Q: What does GLLB-SC give for NaMg2AlSeS3 (Cm) (-1% biaxial strain in the (010) plane) (remark: doubtful)?
A: The hole conductivity effective mass (directional harmonic mean) is 1.972 m_0.

Task: estimate the MGGAC result for C$_4$O$_6$ (P2$_1$/c, no. 14) (remark: doubtful).
Answer: hole conductivity effective mass (directional harmonic mean) 5.116 m_0

Q: What does TASK give for C₅H₅ClIAs (P2₁/m, No. 11) (at 2 GPa) (remark: doubtful)?
A: The hole conductivity effective mass (directional harmonic mean) is 4.367 m_0.

Task: estimate the PBEsol result for ZrSiC$_2$ (P3m1, no. 156).
Answer: hole conductivity effective mass (directional harmonic mean) 0.260 m_0

Task: estimate the r2SCAN+rVV10 result for SnH3BCl5NSi (P21/m).
Answer: hole conductivity effective mass (directional harmonic mean) 3.176 m_0

Q: What does HSE06 give for MnGeF$_6$ (P-1, no. 2) (remark: doubtful)?
A: The hole conductivity effective mass (directional harmonic mean) is 2.785 m_0.

Q: What does PBEsol give for Cu$_2$GaAlS$_4$ (I-4, no. 82) (+3% [110] uniaxial strain)?
A: The hole conductivity effective mass (directional harmonic mean) is 0.506 m_0, the E(ε) − E(0) is 4.869 meV atom⁻¹ and the stress along the uniaxial loading direction (positive for tension) is 2.930 GPa.

Q: What does r2SCAN+D3(BJ) give for C$_4$H$_4$N$_8$O$_2$ (P2$_1$/c, no. 14) (-2.4% [001] uniaxial strain)?
A: The hole conductivity effective mass (directional harmonic mean) is 2.847 m_0, the E(ε) − E(0) is 0.051 meV atom⁻¹ and the stress along the uniaxial loading direction (positive for tension) is -0.071 GPa.

Q: What does r2SCAN+D3(BJ) give for C$_6$Br$_6$ (P2$_1$/c, no. 14)?
A: The hole conductivity effective mass (directional harmonic mean) is 2.070 m_0.

Task: estimate the r2SCAN+D3(BJ) result for C9H5N (P-1) (+1.5% biaxial strain in the (001) plane).
Answer: hole conductivity effective mass (directional harmonic mean) 2.761 m_0, E(ε) − E(0) 0.256 meV atom⁻¹ and average in-plane normal stress (+ tensile, − compressive) 0.237 GPa

Q: What does PBEsol give for Si$_3$Ge$_4$ (C2/m, no. 12)?
A: The hole conductivity effective mass (directional harmonic mean) is 0.131 m_0.

Q: What does mTASK give for Hg$_2$SnSiP$_4$ (Aem2, no. 39) (remark: doubtful)?
A: The hole conductivity effective mass (directional harmonic mean) is 0.215 m_0.

Q: What does r2SCAN give for Ag$_2$Se (Pn-3m, no. 224)?
A: The hole conductivity effective mass (directional harmonic mean) is 0.793 m_0, the elastic stiffness coefficient c$_{11}$ is 40.55 GPa, the elastic stiffness coefficient c$_{12}$ is 41.19 GPa and the elastic stiffness coefficient c$_{44}$ is -1.29 GPa.
When Ag2Se (P212121) is measured, the hole mass is 0.54 m_e.

Task: estimate the HSE06+D3(BJ) result for C$_6$H$_7$N$_3$O$_3$ (P2$_1$/c, no. 14) (ε$_{biax}$ = +1.6% in the (001) plane, all other strains zero) (remark: doubtful).
Answer: hole conductivity effective mass (directional harmonic mean) 5.688 m_0

Q: What does LDA give for Pb$_4$Bi$_4$Se$_5$Te$_5$ (Pm, no. 6)?
A: The hole conductivity effective mass (directional harmonic mean) is 0.223 m_0.

Task: estimate the vdW-DF3-opt2 result for Cs$_2$YScSe$_4$ (P-3m1, no. 164).
Answer: hole conductivity effective mass (directional harmonic mean) 0.541 m_0